binary-encounter-Bethe (BEB) theory on Hartree-Fock orbitals with an ωB97M-V threshold run on gaseous BCl2(NCO), name: dichloro(isocyanato)borane (remark: not checked against measurements) finished: σ_ion (total, electron impact, 100 eV) = 10.9 Å², σ_ion (total, electron impact, 200 eV) = 8.89 Å², σ_ion (total, electron impact, 500 eV) = 5.32 Å², σ_ion (total, electron impact, 1000 eV) = 3.25 Å²